Calculated properties

Q: What does r2SCAN+rVV10 give for WF6/β-Si3N4(0001) with 6.0 Cl nm⁻² and 6.0 NH nm⁻² (coverage 0.67 per nm², intact) (remark: not checked against measurements; at best metastable, as a reacted form is lower in r2SCAN+rVV10)?
A: The Ead (negative values indicate attraction to the surface) is -0.24 eV.

Q: What does r2SCAN+rVV10//rev-vdW-DF2 give for MoH2(EtCp)2 adsorbed on Mo(110) precovered with 1.7 (EtCp) per nm² (1.75 nm² cell) (remark: the same calculation in rev-vdW-DF2 missed its lab check on clean surfaces; an adsorbate's ring lies on the surface, and has nearly left its metal)?
A: The adsorption energy, with more negative values meaning stronger binding is -4.41 eV.